Computed values

At the B3LYP level, trigonal InAl5As3P3 [No. 156] (-2.25% uniaxial strain along [11-20], other dimensions held) shows a calculated smallest direct gap of 2.407 eV.
At the MACE-MPA-0 (machine-learned potential) level, Pt5Zn3 [Cmmm] shows a volume of 14.9 Å³ per atom.
At the HSE06+D3 level, orthorhombic C14H8N2Se3 [No. 29] (at 2 GPa) shows a calculated band gap of 1.90 eV.
According to PET-MAD-S 1.6+D3(BJ) (machine-learned potential), monoclinic indium monoselenide [No. 12] (-1.5% biaxial strain in the (100) plane) (remark: doubtful: it relaxed to a cell whose proportions differ from the given one's by over 8%) has a volume of 26.2 Å³ per atom.
According to r²SCAN, tetragonal Cr2RhCu [No. 123] has a density of states within about 0.4 eV of the Fermi level of 1.085 states/eV per atom and a largest spin moment on one atom of 3.141 μB.
According to r²SCAN, tetragonal NbRu5CoAl5 [No. 119] (at 3 GPa) has a density of states within about 0.4 eV of the Fermi level of 0.520 states/eV per atom.
According to HSE06, trigonal In2AlP2As [No. 156] (-0.8% biaxial strain in the (0001) plane) has a strain normal to the (0001) plane of 0.436 %.
At the MACE-MPA-0 (machine-learned potential) level, γ-titanium aluminide shows a volume of 16.1 Å³ per atom.
At the r²SCAN level, alpha-tin [No. 227] (+3% shear strain between [001] and [110]) shows a density of states within about 0.2 eV of the Fermi level of 0.041 states/eV per atom, an energy relative to the unstrained cell of 3.034 meV/atom and a shear stress of 0.905 GPa.
According to PBEsol, tetragonal GdScSi [No. 139] has a density of states within about 0.2 eV of the Fermi level of 0.836 states/eV per atom, a spin polarisation near the Fermi level of 14.60 % and a largest spin moment on one atom of 6.992 μB.
According to PBEsol, cubic TaMo15 [No. 221] (+0.5% biaxial strain in the (001) plane) has a density of states within about 0.4 eV of the Fermi level of 0.603 states/eV per atom, an energy relative to the unstrained cell of 1.281 meV/atom and a mean in-plane stress, positive in tension of 2.716 GPa.
According to LDA, hexaiodobenzene (C6I6) has a hole mass (harmonic mean over directions) of 2.736 m_e.
According to r²SCAN, orthorhombic Ba2CaAs2 [No. 72] has a mean electron mass of 0.35 electron masses.
According to HSE06, monoclinic ZrCo3Ge2Si2 [No. 6] has an energy of formation of -0.10 eV per atom.
At the HSE06 level, rhombohedral K5CuP2 [No. 166] shows a density of 2.269 g/cm³, a mean distance to the nearest neighbour of 2.941 Å, a lattice constant a of 5.604 Å, a lattice constant c of 25.92 Å and a mean distance from the P site to its first shell of neighbours of 2.237 Å.
According to HSE06, tetragonal silver indium sulfide (-1.5% uniaxial strain along [110]) has a calculated band gap of 1.56 eV. Experiment gives unstrained AgInS2 (chalcopyrite, I-42d) a band gap of 1.9 eV (298 K, low-temperature form).
According to PBEsol+DMFT, monoclinic Co4Ni3Cu [No. 10] has a largest lasting moment of a d shell in the paramagnet of 1.020 μB, a largest instantaneous moment of a d shell of 1.661 μB and a mass enhancement of the quasiparticles of 2.404.
At the HISS level, tetragonal Ta8Co2AlGa [No. 89] (-1% biaxial strain in the (001) plane) shows a calculated band gap of 0.00 eV.
At the PBEsol level, orthorhombic TaNbMo2 [No. 47] (-3% biaxial strain in the (010) plane, other dimensions held) shows a calculated band gap of 0.00 eV.
According to PBEsol, tetragonal Nb5W4Cr [No. 123] (remark: without LO-TO splitting) has a top optical phonon of 269 cm⁻¹.
At the HSE06 level, cubic K2VBr6 [No. 225] (spins alternating (111) planes) shows a net moment of 0.00 μB per atom.
At the r²SCAN level, cubic Pu4SeS3 [No. 221] (+2.4% biaxial strain in the (001) plane) shows a volume of 24.3 Å³ per atom.
According to PBEsol, monoclinic MgGaSiN3 [No. 9] (+2% biaxial strain in the (001) plane, other dimensions held) has a calculated smallest direct gap of 3.242 eV.
At the r²SCAN level, hexagonal gadolinium trihydride [No. 194] (+2% biaxial strain in the (0001) plane) shows a net moment of 1.75 μB per atom.
According to PET-MAD-S 1.6 (machine-learned potential), RaMgAsH [P3m1] has a shear modulus (Hill average) of 19.85 GPa, a Young's modulus (Hill average) of 51.10 GPa, an elastic constant C11 of 80.46 GPa, an elastic constant C12 of 34.02 GPa, an elastic constant C13 of 27.32 GPa and an elastic constant C33 of 43.13 GPa.
At the G0W0+BSE level, orthorhombic C2Cl3N [No. 36] (at 3 GPa) shows a binding energy of the lowest direct exciton of 2.052 eV, an energy of the lowest bright exciton of 7.012 eV and a refractive index at 589 nm with excitons of 1.710.
According to r²SCAN, rhombohedral CuTePSe [No. 160] has an energy of formation of 0.08 eV per atom.
At the HSE06 level, orthorhombic Fe5Al3 [No. 65] (+1.5% uniaxial strain along [001], other dimensions held) (remark: doubtful: the cells may be in different spin or electronic states, so their differences needn't come from the stated change) shows a net moment of 1.60 μB per atom.
According to r²SCAN, monoclinic YHfTi2N4 [No. 10] has a density of 7.794 g/cm³, a mean distance to the nearest neighbour of 2.189 Å, a lattice constant a of 5.449 Å, a lattice constant b of 3.157 Å, a lattice constant c of 5.505 Å and a β of the conventional cell of 109.4 °.
At the PET-OMat-S (machine-learned potential) level, orthorhombic cobalt digermanide [No. 64] shows a volume of 14.7 Å³ per atom.
According to r²SCAN, tetragonal BaCu2O2 [No. 141] (+1.5% biaxial strain in the (110) plane) has an energy relative to the unstrained cell of 2.279 meV/atom and a mean in-plane stress, positive in tension of 1.528 GPa.
According to PBEsol+DMFT, Fe5GaIn2 [P4/mmm] has a largest lasting moment of a d shell in the paramagnet of 2.609 μB and a largest instantaneous moment of a d shell of 2.793 μB.